We ran LAK on Sn2SSe (space group #166) (R-3m order with 38% unlike pairs) (remark: doubtful: it includes the strain energy of another functional's geometry) and found that its E_rel (reference: R-3m ordering, 12% unlike pairs) is 0.286 meV/atom.